Simulation summary

NiCoZrMg [F-43m]; r2SCAN meta-GGA; unscreened plasma energy of free electrons: 3.96 eV; lowest plasmon: 14.45 eV; plasmonic quality −ε1/ε2 at 633 nm: 0.00; sunlight absorbed by an opaque piece: 45 %; daylight through a 10 nm film: 25 %; mean interband ε2 from 800 to 2500 nm: 24
ordered YIn0.5Ga1.5 [Fmmm]; r2SCAN meta-GGA; unscreened plasma energy of free electrons: 4.45 eV; least unscreened plasma energy over polarisations: 3.85 eV; lowest plasmon: 13.47 eV; sunlight absorbed by an opaque piece: 50 %; daylight through a 10 nm film: 26 %; width of hyperbolic range: 0.00 eV
Sr2MgAg3As4 [P-4m2]; r2SCAN meta-GGA; unscreened plasma energy of free electrons: 4.12 eV; least unscreened plasma energy over polarisations: 0.37 eV; lowest plasmon: 12.80 eV; sunlight absorbed by an opaque piece: 55 %; daylight through a 10 nm film: 41 %; width of hyperbolic range: 1.12 eV
SnAlZr4N2 [P-6m2]; r2SCAN meta-GGA; unscreened plasma energy of free electrons: 4.26 eV; least unscreened plasma energy over polarisations: 2.87 eV; lowest plasmon: 14.80 eV; sunlight absorbed by an opaque piece: 43 %; daylight through a 10 nm film: 21 %; width of hyperbolic range: 0.00 eV
IrCaBa2 [Immm]; r²SCAN+rVV10; unscreened plasma energy of free electrons: 2.28 eV; least unscreened plasma energy over polarisations: 2.14 eV; lowest plasmon: 5.91 eV; sunlight absorbed by an opaque piece: 55 %; daylight through a 10 nm film: 44 %; width of hyperbolic range: 0.00 eV
La2IrAu [P21/m]; r2SCAN meta-GGA; unscreened plasma energy of free electrons: 3.85 eV; least unscreened plasma energy over polarisations: 3.47 eV; lowest plasmon: 11.56 eV; sunlight absorbed by an opaque piece: 47 %; daylight through a 10 nm film: 25 %; width of hyperbolic range: 0.00 eV
PtRh5Mg6 [Immm]; r2SCAN meta-GGA; unscreened plasma energy of free electrons: 6.32 eV; least unscreened plasma energy over polarisations: 5.95 eV; lowest plasmon: 15.27 eV; plasmonic quality −ε1/ε2 at 633 nm: 0.47; sunlight absorbed by an opaque piece: 31 %; daylight through a 10 nm film: 32 %
Pd2LaSrGe4 [Amm2]; r2SCAN meta-GGA; unscreened plasma energy of free electrons: 4.65 eV; least unscreened plasma energy over polarisations: 2.86 eV; lowest plasmon: 12.86 eV; plasmonic quality −ε1/ε2 at 633 nm: 0.05; sunlight absorbed by an opaque piece: 44 %; daylight through a 10 nm film: 35 %